a-Ti0.50Si0.50/Si (wide contact sample 1, dopant: B_Si, plane 5, site 8, NN: 4 Si)
functional: HSE06 with spin–orbit coupling
dopant segregation energy referenced to the bulk: -0.922 eV
electron SBH shift: 0.491 eV

substitutional Sb on Si site 2 (5 Ti, 2 Ge and 1 Si neighbors) in the amorphous Ti0.50(Si,Ge)0.50 contact layer on Si0.5Ge0.5 (sample 22)
functional: r2SCAN (VASP, relaxed, spin orbit: False)
dopant segregation energy referenced to the bulk: -0.899 eV
electron SBH shift: -0.0155 eV
dopant-induced volume change: 5.14 Å^3

a-Ni0.50Si0.50/Si interface model 4 with Al_Si in plane 2 (site 3, 4 Si in the first shell)
functional: HSE06 with spin–orbit coupling (our DFT code)
dopant segregation energy referenced to the bulk: -0.396 eV
electron SBH shift: 0.278 eV

amorphous Ti0.50(Si,Ge)0.50 contact on Si0.5Ge0.5 (sample 14) with B next to 1 Ti, 1 Ge and 2 Si atoms at void site 1 of the film
functional: PET-MAD (a learned potential, unrelaxed)
dopant segregation energy referenced to the bulk: 0.94 eV

indium replacing silicon at site 4 (surrounded by 1 Ti and 4 Si) in atomic plane 2 of sample 4 of an amorphous Ti0.50Si0.50 contact on silicon
functional: r2SCAN (VASP, relaxed)
dopant segregation energy referenced to the bulk: -1.04 eV
electron SBH shift: 0.204 eV
dopant-induced volume change: 4.51 Å^3

interstitial Sn in the amorphous film of an a-Ti0.50Si0.50/Si contact (site 1, 4 Ti and 5 Si neighbors, sample 23)
functional: HSE06 with spin–orbit coupling
dopant segregation energy referenced to the bulk: -0.196 eV
electron SBH shift: -0.236 eV

Sb for Si in plane 1 (site 2, with 2 Ti and 2 Si as neighbours) at a contact of amorphous Ti0.50Si0.50 on Si, sample 10
functional: r2SCAN (VASP, relaxed)
dopant segregation energy referenced to the bulk: -1.39 eV
electron SBH shift: -0.0837 eV
dopant-induced volume change: 4.29 Å^3

substitutional As on Si site 7 (5 Ti and 3 Si neighbors) in the film of the amorphous Ti0.50Si0.50/Si contact (sample 11)
functional: PET-MAD (a learned potential, unrelaxed)
dopant segregation energy referenced to the bulk: 0.202 eV